Calculated properties

- anti-NiAs-type NbN, dilute C solute: DFT (r2SCAN) ΔH_sol(C on N site) -0.72 eV, solution energy of C on the N site at saturation 0.03 eV, change in supercell volume on replacing one nitrogen atom with carbon 0.8 Å3
- AlTi₃N₄ in Pm3̄m, dilute C solute: DFT (r2SCAN) ΔH_sol(C on N site) -1.28 eV, solution energy of C on the N site at saturation -0.08 eV, change in supercell volume on replacing one nitrogen atom with carbon 1.4 Å3